Sc(OH)2(H2O)-NHSc(OH)2(H2O) cluster model of ScN at the second transition state of scandium–nitrogen bond scission by HF2⁻ in aqueous medium, 3 further explicit waters, etchant at 1 mol/L, a path on which the metal first binds the new group; at this point: Sc-F forms and Sc-O breaks; ωB97M-V/SMD//B3LYP-D4; bond order (Wiberg) of the Sc–N linkage to the departing fragment 0.47; intrinsic atomic orbital partial charge on the central scandium atom 1.36 e; intrinsic atomic orbital (IAO) charge of the departing nitrogen -0.98 e; Sc-F Wiberg bond order (forming bond) 0.16